{"compound": "diamond (C)", "system": "+1.2% axial strain in the [111] direction", "method": "HSE12s", "calculated E_gap [eV]": 5.33, "measured": "unstrained C (diamond, Fd-3m): band gap 5.4 eV (300 K)"}
{"compound": "BaCaPbBi", "space_group": "Pmmm", "method": "PBEsol", "transverse elastic wave velocity in the polycrystal [km s⁻¹]": 1.555, "elastic-constant Debye temperature T_D [K]": 160.5}
{"compound": "Sc4Au3Al", "space_group": "R-3m, No. 166", "system": "P = 3 GPa", "method": "HSE06", "remark": "without LO-TO splitting", "highest-frequency Γ mode without LO–TO splitting [cm^-1]": 298}
{"compound": "MoNb2Si2", "space_group": "P4/mbm, No. 127", "method": "HISS", "N(E) within ~0.2 eV of E_F [states/eV per atom]": 0.394}
{"compound": "HfSiC2", "space_group": "P6_3mc, No. 186", "method": "WC", "formation energy [eV per atom]": -0.07}
{"compound": "Mg2AlBiO6", "space_group": "R3, No. 146", "method": "r2SCAN+D3(BJ)-ATM", "conduction-band effective mass [m_0]": 0.45}
{"compound": "MgVRh2", "space_group": "P4/mmm, No. 123", "method": "PET-OMat-S (machine-learned potential)", "V/N [Å³/atom]": 14.6}
{"compound": "CuAlCOCl4", "space_group": "P-1, No. 2", "system": "under uniaxial strain of +1% in the [100] direction, other dimensions fixed", "method": "rVV10", "remark": "without LO-TO splitting", "highest-frequency Γ mode without LO–TO splitting [cm^-1]": 2078}
{"compound": "Ra4SrO5", "space_group": "I4/m", "method": "HSE06", "remark": "doubtful", "conduction-band effective mass [m_0]": 0.51}
{"compound": "GaAlBAs3", "space_group": "P3m1, No. 156", "method": "SevenNet-0 (machine-learned potential)", "lowest q = 0 optical phonon frequency ν_opt (minus sign if imaginary) [cm^-1]": 60.44}
{"compound": "YBS3", "space_group": "C2/m, No. 12", "system": "biaxial ε_∥ = +1.5%, (001) plane", "method": "PET-OMAD-S (machine-learned potential)", "lowest q = 0 optical phonon frequency ν_opt (minus sign if imaginary) [cm^-1]": 98.94}
{"compound": "CdHg2Mg2Te5", "space_group": "R3m, No. 160", "method": "r2SCAN", "remark": "without LO-TO splitting", "highest-frequency Γ mode without LO–TO splitting [cm^-1]": 267}